- film of trigonal Zr5Te6 (10-11) on hexagonal MoP (0001): r2SCAN+rVV10 work of separation 2.44 J/m², shortest distance across 2.60 Å, contact potential -0.19 eV
- film of cubic ThN (111) on cubic PbSe (100): r2SCAN+rVV10 (remark: this method failed a lab check: work of separation) work of separation 2.13 J/m²
- film of monoclinic CuAl (001) on cubic TiC (100): r2SCAN+rVV10 work of separation 2.41 J/m², shortest distance across 1.91 Å, contact potential -0.13 eV
- film of hexagonal BN (0001) on cubic BaZrO3 (100): r2SCAN+rVV10 work of separation 0.50 J/m², shortest distance across 2.82 Å, interface dipole -0.54 eV